DFT results

r2SCAN gives orthorhombic NaClO₂F₂ (space group No. 63) a hydrostatic pressure coefficient of the energy gap of 70.5 meV/GPa, a calculated band gap volume deformation potential of -1.47 eV, a calculated hydrostatic deformation potential of the lowest direct gap (dE/d ln V) of -1.47 eV and a bulk modulus −V(∂P/∂V) of 20.9 GPa.
r2SCAN gives triclinic Cu₃TeO₃Cl₃ (space group No. 2) a shortest O–Te bond length of 1.89 Å, a shortest Cu–O bond length of 1.93 Å and a shortest Cu–Cl bond length of 2.24 Å.
r2SCAN+rVV10 shifted to the HSE06 gap predicts that Ba2ZnS3 (space group Pnma) has a refractive index n (λ → ∞) of 2.24, an ε∞ of 5.00, a n(589 nm) of 2.33, a long-wavelength refractive-index anisotropy of 0.026, a birefringence value (Δn) at λ = 589 nm of 0.039 and an Abbe number Vd of 17.
r2SCAN gives cubic Pd₇Hf (space group No. 225) a shortest Hf–Pd bond length of 2.79 Å and a shortest Pd–Pd bond length of 2.79 Å.
r2SCAN+U gives monoclinic FeBaF₅ (space group No. 14) a ⟨q_Bader⟩(Ba) of 1.76 e, a ⟨q_Bader⟩(Fe) of 2.13 e and a ⟨q_Bader⟩(F) of -0.78 e.
r2SCAN gives orthorhombic Pt₅Hf (space group No. 65) a ΔEf of -0.79 eV/atom.
r2SCAN+rVV10 gives monoclinic Ba₂OAtF (space group No. 12) a ΔE_hull of 0.0 meV/atom, a ρ of 5.94 g/cm^3 and a formation energy with SOC of -2.973 eV/atom.
r2SCAN+rVV10 gives Li3YSc2Te6 (space group C2/m) a calculated lowest direct bandgap including spin-orbit interaction of 1.38 eV.
r2SCAN+U predicts that monoclinic V₂CrO₆ (space group No. 7) has a hole mass 8° off the bc-plane normal of 4.6 m0, a hole mass along the b-axis of 8.1 m0 and a mh* (8° from c) of 8.4 m0.
r2SCAN predicts that triclinic InAu₅Ag₅ (space group No. 2) has a Fermi-level DOS including spin-orbit effects of 0.28 per eV per atom.
r2SCAN gives YCuZn (space group P-62m) a hyperbolic window width of 0.00 eV and an average imaginary part of the interband relative permittivity (800–2500 nm) of 38.
r2SCAN gives rhombohedral Zr₃PbCs₂O₈ (space group No. 160) a mean atoms-in-molecules (AIM) basin volume for Cs of 35.9 Å³, a mean atoms-in-molecules (AIM) basin volume for Pb of 32.4 Å³, a mean atoms-in-molecules (AIM) basin volume for Zr of 10.5 Å³ and a mean atoms-in-molecules (AIM) basin volume for O of 16.4 Å³.
r2SCAN+rVV10 predicts that Nb2CBi2 (space group R-3m) has a partial DOS of Nb 4d states at EF per eV and Nb atom of 0.75, a partial DOS of C 2p states at EF per eV and C atom of 0.090, a partial DOS of Bi 6s states at EF per eV and Bi atom of 0.013 and a partial DOS of Bi 6p states at EF per eV and Bi atom of 0.33.
r2SCAN+U predicts that monoclinic cobalt(II) niobate (space group No. 12) has a ΔEf of -2.61 eV/atom.
r2SCAN+U predicts that monoclinic Na₂MnAsO₇C (space group No. 11) has a ΔEf of -1.85 eV/atom.
r2SCAN gives orthorhombic RuMnSc (space group No. 74) a mean atomic volume of 16.2 Å3/atom.
r2SCAN+rVV10 shifted to the HSE06 gap predicts that Na2BiAsSe4 (space group P2/m) has a calculated absorption onset relative to the band gap of 0.56 eV, an E_onset (direct absorption, α = 10/μm) of 2.10 eV, a direct contribution to the absorption coefficient at 589 nm of 10 per μm and a η_max of an ideal 0.5 μm thick solar cell (direct transitions only) of 17.3 %.
r2SCAN gives tetragonal Al₄Cu₃PtLa₂ (space group No. 115) a plasma energy of 4.25 eV, an RMS Fermi velocity of 4.40 ×10⁵ m/s, a ρλ of 12.8 ×10⁻¹⁶ Ω m², a minimum unscreened plasma frequency of 3.22 eV, a largest principal plasma frequency of 4.69 eV and a ρλ along the most favorable axis of 10.7 ×10⁻¹⁶ Ω m².
r2SCAN predicts that trigonal NiNaCsH₆ (space group No. 149) has a mean atomic volume of 15.6 Å3/atom.
r2SCAN+rVV10 gives PbCeAg2Cl8 (space group P2/m) a mean atomic volume of 27.4 Å3/atom.
r2SCAN gives tetragonal Zn₂Ru₄HfGe (space group No. 123) a Vzz(Hf) of -0.19 ×10²¹ V/m², a (Vxx − Vyy)/Vzz at the Hf site of 0.00, a Hf quadrupolar coupling constant CQ (absolute value) of 15.6 MHz, a Hf NQR frequency ν_NQR (highest line) of 3.35 MHz, a Vzz(Ru) of -2.09 ×10²¹ V/m² and a (Vxx − Vyy)/Vzz at the Ru site of 0.42.
HSE06 gives monoclinic MnSO₄·H₂O (space group No. 15) a maximum absolute local magnetic moment on Mn (atomic-sphere integration) of 4.26 μ_B.
r2SCAN gives rhombohedral AlFe₈Y₃ (space group No. 160) a plasma energy of 1.69 eV, an RMS Fermi velocity of 1.59 ×10⁵ m/s, a ρλ of 31.3 ×10⁻¹⁶ Ω m², a minimum unscreened plasma frequency of 0.94 eV, a largest principal plasma frequency of 1.96 eV and a ρλ along the most favorable axis of 24.3 ×10⁻¹⁶ Ω m².
HSE06 gives AmMo(PO4)2 (space group C2/m) a calculated bandgap of 1.90 eV.